Calculated properties

| Formula | System | Functional | Remark | Mean ICOHP of the intact back bonds to F before the modification (lifted surface Al bonded to 2 F of the added atoms) [eV] | Mean ICOHP of the intact back bonds to F after the modification (lifted surface Al bonded to 2 F of the added atoms) [eV] |
|---|---|---|---|---|---|
| rearranged form of fluorinated α-Al2O3(1-102), with terminal F and bridging F, after replacing 1.6 O per nm² by 2 F each | 1.22 nm² supercell | r2SCAN+rVV10 | a rebuilt layer, which a real surface needn't reach; from a provisional projection | -5.14 | -5.29 |